HSE06 gives Al2Ti (No. 65) (under biaxial strain of +2.25% in the (100) plane) a calculated Eg of 0.00 eV.